Computed values

Formula & Symmetry & Case & Theory & Remark & Result \\
\hline
As_2O≡Ga• centre near the interface of Al$_2$O$_3$ on Ga-terminated GaAs(001) & - & 0.8 Å into the GaAs from interface 1, the upper cation-terminated (001) face of GaAs against Al2O3, total charge 0, reaction: Ga• + H2O → Ga-OH + H & r2SCAN+rVV10 & one path at one site in one model; the released atom ends up bonded, not free; an end point may not be fully relaxed; the path dips below its start; not checked against measurements & E$_{IS}$ − E(DB⁰) − E(H$_2$O, gas) -0.61 eV \\
amorphous SiO$_2$ surface with OH at an areal density of 4.1 nm⁻² & - & C atom (in C9H24HfN3; bonded to 3 H and N; one of 3 alike) of the adsorbed product of the step O-H* + Hf(NEtMe)4 → O-Hf(NEtMe)3* + HNEtMe, adsorbed at a surface density of 0.69 × 10¹⁴ per cm² & r2SCAN+rVV10 & one small patch, and a learned potential made the glass; the surface is metastable, as it has a lower form; the product may have lower forms & smallest bonded C–H distance 1.09 Å; longest C–H bond 1.10 Å; d_C-N 1.45 Å; z coordinate relative to the highest non-hydrogen atom of the slab without adsorbate 4.1 Å \\
pristine (100) surface of TiN & - & reaction Mo(PhEt)2 → C16H19Mo* + H* (by C-H scission, on the surface's metal atoms; Mo(PhEt)2 = bis(ethylbenzene)molybdenum) at a full inhibitor layer of butanethiol (bound by BuSH → C4H9S* + ½ H2; 5.6 per nm²), less one molecule per cell,, in-plane cell area 1.78 nm², pressure of the gas 10 Pa & transition-state theory on rev-vdW-DF2//r2SCAN+rVV10 & not checked against measurements; a structure isn't fully relaxed; from a constrained structure, not a true saddle; its electronic state is in doubt; the final products' energy is unknown; the reference layer relaxed to a lower form; with estimated vibrations & log10(r$_{net}$ / s⁻¹) per site at 150 °C, competing reactions neglected -36.7; log10(r$_{net}$ / s⁻¹) per site at 250 °C, competing reactions neglected -30.0; log10(r$_{net}$ / s⁻¹) per site at 350 °C, competing reactions neglected -25.5 \\
wurtzite AlN & P6$_3$mc, no. 186 & (N$_{\mathrm{i}}$ + H$_{\mathrm{i}}$) complex, charge 0, C1 symmetry, local vibrational mode: the 2nd highest of 4, a bend or wag of H across its bond to N & r²SCAN & - & harmonic ¹⁴N → ¹⁵N isotope shift for the defect N atom -2.1 cm^-1; Δω$_{harm}$ (¹⁴N → ¹⁵N, one N at 1.46 Å from the defect N) -2.0 cm^-1 \\
thermal ALD of PtSi on Si-terminated PtSi(011) (axes b < a < c) from Pt(CH3)3Cp, then SiHCl3, then H2 & - & doses: 10 Pa for 2 s then 100 Pa for 10 s then 100 Pa for 10 s, with 5 s purges & a mean-field microkinetic model on rev-vdW-DF2 (worse than guessing on published processes) & this model missed its lab check; the model has no sink for the precursor's carbon, so any that stays limits growth; saturation is unsure, as dense layers rebuild the surface; no growth of PtSi, with solid SiC favoured; that may be false, as this functional puts deposition too far uphill; not yet steady & net Pt gain per ALD cycle at a substrate temperature of 100 °C 0.00 atoms/nm²; net Si gain per ALD cycle at a substrate temperature of 100 °C 0.00 atoms/nm² \\
amorphous InGaZnO4 (cooled at 270 K/ps) & - & Ga atom (bonded to 4 O; 2.77 Å from the defect) at interstitial H (charge -1; as a hydroxyl; nearest metals Zn at 2.5 Å, Ga at 2.6 Å, Zn at 2.6 Å, Ga at 2.8 Å and In at 2.8 Å) & HSE06 on r2SCAN geometries & such values missed their lab check; a learned potential made the glass; it may ionize in a larger cell; metals trap two of the electrons, and in HSE06 such forms are almost never as stable as charge +1 & ⁷¹Ga NMR quadrupolar coupling parameter C_Q -20.8 MHz \\
Pca2_1 Hf$_{0.5}$Zr$_{0.5}$O$_2$:Si with 3.12% Si on the cation sublattice and 1.56% uncompensated O vacancies on the O sublattice & - & fully relaxed at zero stress, one Zr$_{16}$Hf$_{15}$SiO$_{63}$ special quasirandom structure, uniform switching path that exchanges the polar and spacer layers & r2SCAN+rVV10 & not checked against measurements & E$_{reversed}$ − E$_{initial}$ (dopants fixed in place) 6.2 meV per formula unit; half of the polarisation reversal 2P_s along the c-axis 50.7 μC/cm2 \\
silicon-rich hydrogenated amorphous silicon nitride (SiN:H) with 13% H (modelled as Si52N56H16) & - & reaction Si-Si + H2O → Si-OH + H-Si of one molecule with one Si-Si bond, at one 2.5 Å bond picked as typical, with the attacked Si bonded to 3 N and 1 Si, and the leaving Si to 3 N and 1 Si at angles of 81°, 109° and 133° to the bond & PBE0-D3(BJ) on r2SCAN+rVV10 geometries & barely checked against measurements; the glass is a bond-switching model; probably about 0.2 eV too low, to judge by coupled cluster on molecules; the attacked bond doesn't fully break & barrier height ΔE‡ relative to the infinitely separated molecule and glass 1.52 eV; ΔE‡ relative to the molecule's lowest minimum beside the bond 2.22 eV \\
adsorbed Mo(C$_6$H$_6$)$_2$ on Mo(110) & - & - & detailed balance with unit sticking on rev-vdW-DF2 & this method missed its lab check on binding energies & desorption rate constant at 200 °C, log10(k/s⁻¹) -5.7; desorption rate constant at 300 °C, log10(k/s⁻¹) -1.9; desorption rate constant at 400 °C, log10(k/s⁻¹) 0.7 \\
CoSi$_2$ & Fm$\bar{3}$m, no. 225 & freestanding (100) thin film (t = 1.24 nm), thickness 9 atomic layers, two Si-terminated surfaces, plus an ordered top-side Cl adlayer, areal density 7.1 at./nm² & r²SCAN & this method missed its lab check on elements' work functions & average work function of the top and bottom surfaces 5.16 eV \\
AlCl₂F(ads) on Al₃Ti(110) with Al termination & - & - & r2SCAN+rVV10//rev-vdW-DF2 & the same calculation in rev-vdW-DF2 missed its lab check on binding energies & harmonic free energy of adsorption at 10 Pa and 200 °C -0.99 eV; harmonic free energy of adsorption at 10 Pa and 300 °C -0.73 eV; harmonic free energy of adsorption at 10 Pa and 400 °C -0.47 eV \\
Co(0001) with 4.8 I per nm² on its terrace & - & etch step *CoI + *I → CoI2(g) (the Co is an adatom, and takes I from the terrace), 0.84 nm² cell & r2SCAN+rVV10 & not checked against measurements; another form of the site takes a further ligand with no barrier & reaction energy, final state the adsorbed product in its most stable form found -0.53 eV \\